DFT results

optB88-vdW gives iodine at the sulfur position (site 1 of 3) in trigonal MoSTe (space group No. 156) (1 in every 12 substituted) (remark: doubtful: it includes the strain energy of another functional's geometry) a substitution energy E_sub of 1.60 eV.